Calculated properties

crystal & space group & system & theory & remark & result \\
\hline
La$_3$Ir$_2$ & R$\bar{3}$ & Hf$_{La}$ (14-fold site), 1 out of 18 & optB88-vdW & doubtful: it includes the strain energy of another functional's geometry & substitution energy 0.09 eV \\
BaSr$_2$Cu & R$\bar{3}$m & (11$\bar{2}$0) surface, slab thickness = 6.5 Å & hybrid DFT (HSE06) & doubtful: it includes the strain energy of another functional's geometry & surface energy per unit area 0.41 J/m2 \\
Sr$_2$Pd$_4$Sn$_3$As & P$\bar{4}$m2 & Sr$_{i}^{×}$, 30-atom supercell, elemental reference states & r²SCAN+SOC & doubtful: it includes the strain energy of another functional's geometry & defect formation energy 2.31 eV \\
Pt$_2$Cu$_3$ & C2/m & C$_{i}^{×}$, 30-atom host supercell, Cu-rich regime & DFT-PBEsol & - & defect formation energy 2.19 eV \\
La$_4$AsTe$_3$ & R$\bar{3}$m & (10$\bar{1}$0) surface, slab thickness = 6.4 Å & DFT (r2SCAN) & - & E$_{vac}$ − E$_F$ 2.96 eV \\
orthorhombic ordered LaSe0.5S0.5Te2 & Amm2 & - & DFT (LDA) & - & DOS near E$_F$ (about ±0.2 eV) 0.168 states/eV per atom \\
In$_4$GaAs$_4$Sb & Imm2 & (0 1 0) surface, slab thickness = 8.6 Å & hybrid DFT (HSE06) & - & calculated energy band gap 1.19 eV \\
CoNi$_5$ & P$\bar{6}$m2 & (11$\bar{2}$0) surface, slab thickness = 7.3 Å & DFT-PBEsol & - & calculated energy band gap 0.00 eV \\
VNiGe & Pnma & - & DFT-PBEsol & - & DOS near E$_F$ (about ±0.4 eV) 0.892 states/eV per atom \\
Cs$_2$IrOCl$_5$ & Cmcm & (0 0 1) surface, slab thickness = 12.9 Å & HISS & - & conduction band minimum below the vacuum level 4.47 eV \\
Rb3Te2Se & P3 & - & hybrid DFT (HSE06) & - & ρ$_{calc}$ 3.572 g/cm³; average nearest-neighbor distance 3.133 Å; lattice constant a 9.825 Å; c-axis lattice parameter 6.568 Å; avg. NN distance (Se) 2.585 Å; avg. NN distance (Te) 2.689 Å \\
Pd$_9$Au$_2$Zn & P4/mmm & Li$_{Pd}$ (site 1 of 4), 1 out of 18 & hybrid DFT (HSE06) & - & DOS near E$_F$ (about ±0.4 eV) 0.638 states/eV per atom \\